Within r2SCAN + one-dimensional multiphonon theory with HSE06 coupling, the barium-fluorine pair (Ba_Hf–F_O) in monoclinic HfO2 (O site with 3 Hf ligands, mean bond length 2.08 Å, net spin moment 1 μB when the charge is +2 and 0 μB when it is +1) (remark: one charge would lose its carrier to a band; the host also self-traps holes; from an extrapolated curve; such values missed their lab check badly, and real capture can be far faster) is found to have a σp(T = 300 K) for direct multiphonon capture of a hole at a defect of charge +1 of 1e-21 cm².